Ba2 F1 N1 in R-3m
functional: DFT-r2SCAN
one-dimensional rms displacement of Ba atoms at 298 K: 0.109 Å
one-dimensional rms displacement of N atoms at 298 K: 0.137 Å
one-dimensional rms displacement of F atoms at 298 K: 0.159 Å

Sr3MgSi2O8 (tristrontium magnesium disilicate) in C2/c
functional: DFT-r2SCAN
one-dimensional rms displacement of Sr atoms at 298 K: 0.091 Å
one-dimensional rms displacement of Mg atoms at 298 K: 0.074 Å
one-dimensional rms displacement of Si atoms at 298 K: 0.064 Å
one-dimensional rms displacement of O atoms at 298 K: 0.097 Å

Cl6 Cr1 Rb3 in R-3c
functional: r²SCAN+U+rVV10
one-dimensional rms displacement of Rb atoms at 298 K: 0.161 Å
one-dimensional rms displacement of Cr atoms at 298 K: 0.121 Å
one-dimensional rms displacement of Cl atoms at 298 K: 0.151 Å

Sr2ZnWO6 in P21/c
functional: DFT-r2SCAN
one-dimensional rms displacement of Sr atoms at 298 K: 0.091 Å
one-dimensional rms displacement of Zn atoms at 298 K: 0.077 Å
one-dimensional rms displacement of W atoms at 298 K: 0.061 Å
one-dimensional rms displacement of O atoms at 298 K: 0.095 Å

Ca1 O5 Si2 in P-1
functional: DFT-r2SCAN
one-dimensional rms displacement of Ca atoms at 298 K: 0.077 Å
one-dimensional rms displacement of Si atoms at 298 K: 0.056 Å
one-dimensional rms displacement of O atoms at 298 K: 0.072 Å

monoclinic cerium niobate
functional: r²SCAN+U
one-dimensional rms displacement of Ce atoms at 298 K: 0.076 Å
one-dimensional rms displacement of Nb atoms at 298 K: 0.073 Å
one-dimensional rms displacement of O atoms at 298 K: 0.095 Å

La7 Rh3 in P63mc
functional: DFT-r2SCAN
one-dimensional rms displacement of La atoms at 298 K: 0.128 Å
one-dimensional rms displacement of Rh atoms at 298 K: 0.149 Å

C1 N2 O2 Pr2 in P-3m1
functional: DFT-r2SCAN
one-dimensional rms displacement of Pr atoms at 298 K: 0.074 Å
one-dimensional rms displacement of C atoms at 298 K: 0.090 Å
one-dimensional rms displacement of O atoms at 298 K: 0.085 Å
one-dimensional rms displacement of N atoms at 298 K: 0.107 Å

Mg3TeO6 (magnesium orthotellurate) in R-3
functional: DFT-r2SCAN
one-dimensional rms displacement of Mg atoms at 298 K: 0.072 Å
one-dimensional rms displacement of Te atoms at 298 K: 0.052 Å
one-dimensional rms displacement of O atoms at 298 K: 0.074 Å

B1 Ni1 O5 Rh1 in P-1
functional: r²SCAN+U
one-dimensional rms displacement of Ni atoms at 298 K: 0.069 Å
one-dimensional rms displacement of Rh atoms at 298 K: 0.050 Å
one-dimensional rms displacement of B atoms at 298 K: 0.065 Å
one-dimensional rms displacement of O atoms at 298 K: 0.070 Å

InGa3N4 in P3m1
functional: DFT-r2SCAN
one-dimensional rms displacement of In atoms at 298 K: 0.069 Å
one-dimensional rms displacement of Ga atoms at 298 K: 0.062 Å
one-dimensional rms displacement of N atoms at 298 K: 0.068 Å

CuAl2O4 (copper aluminate) in I41/amd
functional: DFT-r2SCAN
one-dimensional rms displacement of Cu atoms at 298 K: 0.099 Å
one-dimensional rms displacement of Al atoms at 298 K: 0.062 Å
one-dimensional rms displacement of O atoms at 298 K: 0.064 Å

NH4Al(CO3)(OH)2 (AACH) in Pnma
functional: r²SCAN+rVV10
one-dimensional rms displacement of N atoms at 298 K: 0.123 Å
one-dimensional rms displacement of H atoms at 298 K: 0.171 Å
one-dimensional rms displacement of Al atoms at 298 K: 0.094 Å
one-dimensional rms displacement of C atoms at 298 K: 0.100 Å
one-dimensional rms displacement of O atoms at 298 K: 0.111 Å

Ba1 Cu2 O4 in I41/a
functional: DFT-r2SCAN
one-dimensional rms displacement of Ba atoms at 298 K: 0.091 Å
one-dimensional rms displacement of Cu atoms at 298 K: 0.076 Å
one-dimensional rms displacement of O atoms at 298 K: 0.096 Å

Ca2 O8 Sr1 V2 in R-3
functional: DFT-r2SCAN
one-dimensional rms displacement of Sr atoms at 298 K: 0.128 Å
one-dimensional rms displacement of Ca atoms at 298 K: 0.092 Å
one-dimensional rms displacement of V atoms at 298 K: 0.075 Å
one-dimensional rms displacement of O atoms at 298 K: 0.112 Å

Sc3MgC in Pm-3m
functional: DFT-r2SCAN
one-dimensional rms displacement of Sc atoms at 298 K: 0.080 Å
one-dimensional rms displacement of Mg atoms at 298 K: 0.093 Å
one-dimensional rms displacement of C atoms at 298 K: 0.077 Å

Ba2InO3Br in P4/nmm
functional: DFT-r2SCAN
one-dimensional rms displacement of Ba atoms at 298 K: 0.096 Å
one-dimensional rms displacement of In atoms at 298 K: 0.075 Å
one-dimensional rms displacement of O atoms at 298 K: 0.119 Å
one-dimensional rms displacement of Br atoms at 298 K: 0.113 Å

As2 Eu4 O1 in I4/mmm
functional: r²SCAN+rVV10
one-dimensional rms displacement of Eu atoms at 298 K: 0.114 Å
one-dimensional rms displacement of As atoms at 298 K: 0.099 Å
one-dimensional rms displacement of O atoms at 298 K: 0.130 Å

melilite-type Ba2MgGe2O7
functional: DFT-r2SCAN
one-dimensional rms displacement of Ba atoms at 298 K: 0.092 Å
one-dimensional rms displacement of Mg atoms at 298 K: 0.084 Å
one-dimensional rms displacement of Ge atoms at 298 K: 0.076 Å
one-dimensional rms displacement of O atoms at 298 K: 0.102 Å

PbFCl-type barium chloride fluoride
functional: DFT-r2SCAN
one-dimensional rms displacement of Ba atoms at 298 K: 0.099 Å
one-dimensional rms displacement of Cl atoms at 298 K: 0.123 Å
one-dimensional rms displacement of F atoms at 298 K: 0.114 Å

F6 Na1 Rb2 V1 in R-3m
functional: r²SCAN+U
one-dimensional rms displacement of Rb atoms at 298 K: 0.119 Å
one-dimensional rms displacement of Na atoms at 298 K: 0.102 Å
one-dimensional rms displacement of V atoms at 298 K: 0.083 Å
one-dimensional rms displacement of F atoms at 298 K: 0.125 Å

Ba2CoTeO6 in Fm-3m
functional: r²SCAN+U
one-dimensional rms displacement of Ba atoms at 298 K: 0.073 Å
one-dimensional rms displacement of Co atoms at 298 K: 0.073 Å
one-dimensional rms displacement of Te atoms at 298 K: 0.053 Å
one-dimensional rms displacement of O atoms at 298 K: 0.087 Å

O2 Rb1 Sm1 in R-3m
functional: DFT-r2SCAN
one-dimensional rms displacement of Rb atoms at 298 K: 0.112 Å
one-dimensional rms displacement of Sm atoms at 298 K: 0.071 Å
one-dimensional rms displacement of O atoms at 298 K: 0.085 Å

Cr1 Hf3 Se8 in R-3m
functional: r²SCAN+rVV10
one-dimensional rms displacement of Cr atoms at 298 K: 0.104 Å
one-dimensional rms displacement of Hf atoms at 298 K: 0.108 Å
one-dimensional rms displacement of Se atoms at 298 K: 0.105 Å